First-principles data

- Mo(PF$_{2}$)(PF$_{3}$)$_{2}$/Mo(110) adsorption system: rev-vdW-DF2 shortest adsorbate-surface Mo-Mo bond length 2.49 angstrom, shortest interfacial P–Mo bond, adsorbate P to surface Mo 2.40 angstrom, shortest interfacial F–Mo bond, adsorbate F to surface Mo 2.43 angstrom, largest Mo-P bond length inside the adsorbate 2.88 angstrom, largest F-P bond length inside the adsorbate 1.76 angstrom, intramolecular Mo–F bond length of the adsorbed species 2.34 angstrom